Simulation summary

With r²SCAN+rVV10, we obtain for (HF)3(NF3) (space group P1, #1) a formation energy from the elements of -1.22 eV/atom.
With r²SCAN, we obtain for SrPtN (space group P4/mmm) a formation energy from the elements of -0.80 eV/atom.
Calculations on Ti3NiB4 (space group Pmmm, #47) with r²SCAN yield a net magnetization of 0.00 Bohr magnetons per atom.
Calculations on Tl3(SO4)F (space group P-43m) with the Bethe-Salpeter equation (on r²SCAN's bands) yield a total oscillator strength of the lowest bright exciton of 6.59 per nm³, a lowest bright exciton oscillator strength for optimally polarised light of 6.6 per nm³, an Eb^BSE (lowest singlet exciton) of 0.509 eV and an energy offset ΔE of the lowest optically bright exciton from the lowest singlet state of 99 meV.
With HSE06, we obtain for Cs3HgAsS (space group P63mc) a theoretical E_gap of 1.81 eV.
With r²SCAN, we obtain for ThFe2B6 (space group Immm, #71) a shear modulus of 189.3 GPa and an elastic modulus of 444 GPa.
Calculations on In2SiF6 (space group P-3m1, #164) with G0W0 with spin-orbit coupling yield a theoretical E_gap of 6.48 eV.
Calculations on PbAu2(CN)4 (space group I4/mmm) with r²SCAN+rVV10 yield a lowest optical phonon frequency at Γ of 25 cm^-1 and a max. Gamma-point phonon frequency (incl. LO/TO splitting) of 2210 cm^-1.